Calculated properties

The (101) surface of LaPdSn (Pnma) was studied in r²SCAN, where its WF equals 2.81 eV.
Within r²SCAN, the (1 0 -3) surface of monoclinic As3 Cu2 Gd2 O1 (P21/m, #11) is found to have a WF of 3.76 eV.
The (01-12) surface of trigonal Ca1 Ir2 O9 Sr3 (P-3m1, #164) was studied in r²SCAN, where its WF equals 4.08 eV.
The (11-20) surface of hexagonal Cu2 Mg1 (P63/mmc, #194) was studied in r²SCAN, where its WF equals 3.93 eV.